Computed values

Zr₂HfMg₂ (space group I4/mmm)
functional: RPA on RPBE's orbitals, for r²SCAN's lowest face
surface energy by the RPA: 0.85 J/m²

NiTiY (space group P4/nmm)
functional: RPA on RPBE's orbitals, for r²SCAN's lowest face
surface energy by the RPA: 1.25 J/m²

B2 InNi
functional: RPA on RPBE's orbitals, for r²SCAN's lowest face
surface energy by the RPA: 1.18 J/m²

beta-AgLi (space group Pm3̄m)
functional: RPA on RPBE's orbitals, for r²SCAN's lowest face
surface energy by the RPA: 0.78 J/m²